* rutile titanium(IV) oxide [P42/mnm, tetragonal], uniaxial strain ∥ [001]: +1%: DFT (PBE) ΔE vs. the undeformed cell 1.156 meV per atom, uniaxial normal stress (compression negative) 3.559 GPa
* ordered Ta0.5Nb0.5N [C2, monoclinic], uniaxial strain ∥ [100]: -1.2%: DFT (PBE) ΔE vs. the undeformed cell 3.183 meV per atom, uniaxial normal stress (compression negative) -7.491 GPa
* ordered Ge0.5Si0.5O2 [Cmmm, orthorhombic], uniaxial strain ∥ [010]: +2%: DFT (LDA) ΔE vs. the undeformed cell 4.890 meV per atom, uniaxial normal stress (compression negative) 9.742 GPa
* Al4 Ge4 Lu1 Sr1 [P2/m, monoclinic], biaxially strained by +1.6% in the (001) plane: PET-MAD-S 1.6 (machine-learned potential) ΔE vs. the undeformed cell 4.325 meV per atom, mean in-plane normal stress in the tension-positive convention 1.973 GPa